Computed values

At the MACE-MPA-0 (machine-learned potential) level, intermetallic La3Li3Bi4 [I-43d] shows an energy of formation of -0.73 eV per atom.